Simulation summary

We ran rev-vdW-DF2 on the dissociation step *CHOH → *CH + *OH on the (100) facet of Rh and found that its breaking C-O bond distance at the TS is 1.88 angstrom, its imaginary frequency of the transition state (magnitude, rigid slab) is 387 cm-1, its total net Bader charge of the adsorbed species in the TS geometry is -0.44 e and its ZPVE correction to the forward barrier height is -0.06 eV.
When the reaction HCO* → CH* + O* on Hf/N-terminated HfN(100) is calculated with rev-vdW-DF2, the breaking C-O bond distance at the TS is 1.98 angstrom, the imaginary frequency of the transition state (magnitude, rigid slab) is 400 cm-1, the total net Bader charge of the adsorbed species in the TS geometry is -1.00 e and the ZPVE correction to the forward barrier height is -0.02 eV.
When the bond scission of adsorbed CHCHCCHCO that gives CHCHCCHC* and O* on iridium (100) is calculated with rev-vdW-DF2, the breaking C-O bond distance at the TS is 2.02 angstrom, the imaginary frequency of the transition state (magnitude, rigid slab) is 376 cm-1, the total net Bader charge of the adsorbed species in the TS geometry is -1.21 e and the ZPVE correction to the forward barrier height is -0.05 eV.